Computed values

Gd₃NbO₇ in Pc
functional: r2SCAN
log moment slope with log volume: 0.01
hydrostatic bulk modulus: 113 GPa